Calculations on a monoclinic PbSn5Te6(010) slab (No. 12) (slab thickness = 20.1 Å) with SCAN yield an electron affinity of 4.33 eV.